Simulation summary

## ZrTiN2O (space group Cc, #9), (001) biaxial strain, ε = -3%
LDA results
orientationally averaged effective hole mass (harmonic average): 1.718 mₑ